Calculated properties

Sr2Ba4N3H3 [C2/m, No. 12] was studied in DFT-HSE06, where its mean distance from Ba to its 6 nearest neighbours equals 2.842 Å and its mean distance from Sr to its 6 nearest neighbours equals 2.741 Å.